- BHOC(CH3)(CHC(CH3)(O)) adsorbed on Ni(111): optB88-vdW//rev-vdW-DF2 (remark: the same calculation in rev-vdW-DF2 missed its lab check) formation energy relative to BH₃(g), H₂O(g), CH₄(g) and H₂(g) 2.16 eV
- SiH₂I on Ni/Si-terminated NiSi(111): rev-vdW-DF2 (remark: this method missed its lab check) ΔE_f (vs. SiH₄(g), HI(g), H₂(g)) -1.83 eV
- N on O's site in amorphous In-Ga-Zn oxide (In:Ga:Zn = 1:1:4), at an O site originally bonded to Ga at 1.84 Å, Zn at 1.99 Å, In at 2.18 Å, Zn at 2.25 Å, Fermi level at the conduction band minimum, against ½N2 and ½O2: r2SCAN (remark: a learned potential made the glass; not checked against measurements, and a related check on crystals missed; a single hole may be bound too weakly; one site in one model) E_form, charge state 0 4.59 eV
- H atom adsorbed on Ir(111) at an O precoverage of 9.7 nm⁻², 1.03 nm² surface supercell: r²SCAN+rVV10//rev-vdW-DF2 (remark: the same calculation in rev-vdW-DF2 missed its lab check on clean surfaces; the layer rearranges into a higher form than its reference, and a lower one may exist; the search may have missed a lower arrangement of the layer) ΔE_form, H₂(g) reference -0.18 eV, change in adsorption energy relative to the clean surface (positive = weaker binding) 0.44 eV
- CH₃CH₂CH₂C/Rh(211) adsorption system: rev-vdW-DF2 (remark: this method missed its lab check) E_form using CH₄ gas and H₂ gas as references 2.00 eV
- low-density amorphous InGaZnO₄ (mass density 4.75 g/cm³) containing an H_i defect, mean over 3 sites with 1 In + 1 Zn around the site, Fermi level at the conduction band minimum, against ½H2: HSE06 (remark: a learned potential made the glass; not checked against measurements) q = -1 formation energy (hydride-only data for q = -1) 0.73 eV
- adsorbed hydrogen atom on a ruthenium (0001) surface already bearing 2.5 acetylacetonate groups per square nanometer, 1.59 nm² cell, acac: acetylacetonate: RPBE//rev-vdW-DF2 (remark: the same calculation in rev-vdW-DF2 missed its lab check on clean surfaces) ΔE_form, H₂(g) reference -0.54 eV
- Ti(HF)(NH)F₂ on N/Ti-terminated TiN(100): rev-vdW-DF2 (remark: this method missed its lab check; some starts fell apart, so it may be short-lived) formation energy relative to Ti(s), HF(g), NH₃(g) and H₂(g) -5.53 eV